Calculated properties

rhombohedral ordered Al0.5InGa0.5O3 (space group R3, No. 146) / r2SCAN (remark: doubtful: it includes the strain energy of another functional's geometry) / formation energy -2.23 eV/atom